First-principles data

CsCl-type MnPd, -2% isotropic strain within the (110) plane by LDA (remark: not the ground state) => magnetization M 2.12 μ_B/atom
NbVCl6 (I4/mmm) by OFR2 (remark: not the ground state) => magnetization M 0.00 μ_B/atom
CuPd5Ti2 (I4/mmm, tetragonal), -1.2% isotropic strain within the (001) plane by PBEsol (remark: doubtful: two programs disagree under PBEsol) => magnetization M 0.12 μ_B/atom
ScCo4Au (F-43m) by HSE06 => magnetization M 1.06 μ_B/atom
CMo2V (P6_3/mmc, hexagonal), in the Ti2VC lattice by r2SCAN => magnetization M 0.22 μ_B/atom
Fe4Al3 (I4/mmm) by LDA => magnetization M 1.24 μ_B/atom
Fe2MnPt3 (P4/mmm, tetragonal) by PBEsol (remark: not the ground state) => magnetization M 1.83 μ_B/atom
TiVPd8 (P4/m) by LDA => magnetization M 0.00 μ_B/atom
S2V (R3m, rhombohedral) by SCAN+rVV10 => magnetization M 0.33 μ_B/atom
Ag2NiO2 (R-3m, rhombohedral) by PBEsol => magnetization M 0.12 μ_B/atom
O8Ti3W (Immm, orthorhombic) by BLYP => magnetization M 0.08 μ_B/atom
Cs2F5Mo (P4/mmm, tetragonal), +1.5% biaxial strain in (001), no Poisson relaxation by r2SCAN+SOC (remark: not the ground state) => magnetization M 0.37 μ_B/atom